DFT results

Formula, Space group, System, Theory, Remark, Result
AgCdInSe3, "Cm, no. 8", -, hybrid DFT (HSE06), -, calculated least direct gap 0.74 eV
TlAg4Se3, "P4/mmm, no. 123", (1 0 3) face, DFT (r2SCAN), -, surface energy 0.26 J/m2
Zn3Al2Te6, R3, (02-21) surface, DFT (r2SCAN), -, surface energy 0.41 J/m2
RbLaS4, "P4/nbm, no. 125", -, r2SCAN+rVV10, -, binding energy of a hydrogen-like acceptor 249.9 meV; orbital radius of a hydrogen-like acceptor 3.4 Å; binding energy of a hydrogen-like donor 203.9 meV; orbital radius of a hydrogen-like donor 4.2 Å; static permittivity that screens a point charge 8.6
LuB4, "P4/mbm, no. 127", NM calculation, r2SCAN+rVV10, -, calculated band gap 0.00 eV
ZrTi7O16, P1, -, r2SCANh, -, calculated band gap 3.73 eV
CaRhIn, Pnma, (100) surface, r2SCAN+rVV10, -, surface energy 1.18 J/m2
Hf2ZnN, P63/mmc, slab: large, RPBE, −3.38 eV on another face, adsorption energy of S by RPBE -2.80 eV
Zr4AlN2, P63/mmc, -, DFT (r2SCAN), -, energy of formation -1.26 eV/atom
KLaTe4, "P4/nbm, no. 125", -, DFT (r2SCAN), -, bulk modulus 26 GPa
SrAg3As2, "P-3m1, no. 164", -, r2SCAN+rVV10, -, volume 21.2 Å³/atom
Ti2NbSi, "P42/n, no. 86", (1 0 1) face, DFT (r2SCAN), -, work function 3.94 eV